Simulation summary

non-crystalline SiO2 of normal mass density from a bond-switching simulation, one Ar atom, at the bottleneck of one simulation cell, within a ring of 7 Si and 7 O, centered 2.33 Å from the nearest atom of the unperturbed glass, shortest contact Ar···O 2.58 Å; rev-vdW-DF2 on r2SCAN+rVV10 geometries (remark: the same calculation in r2SCAN+rVV10 missed its lab check on average over such films; the glass is a bond-switching model); activation energy for permeation, from the gas phase to the top of the easiest path through the glass: 0.94 eV; overall diffusion barrier along the optimal minimum-energy path (MEP) through the glass, referenced to the lowest-energy site: 1.15 eV